Q: What does LAK on r2SCAN geometries give for a Ga atom (bonded to 4 O at 1.78 to 1.93 Å) in low-density amorphous InGaZnO₄ (4.75 g/cm³) (defect-free, quenched sample 3) (remark: such values missed their lab check; a learned potential made the glass)?
A: The C_Q (e²qQ/h) of ⁷¹Ga is 25.4 MHz.

Task: estimate the a collision-limit estimate on ωB97M(2)//PBE0-D3(BJ) result for the gas-phase reaction Ti(CF3)Cl3 → TiCl3 + CF3 (remark: not checked against measurements).
Answer: log10 of the upper limit to the high-pressure-limit rate constant (s⁻¹) at 200 °C -2.7, log10 of the upper limit to the high-pressure-limit rate constant (s⁻¹) at 300 °C 1.1 and log10 of the upper limit to the high-pressure-limit rate constant (s⁻¹) at 400 °C 3.7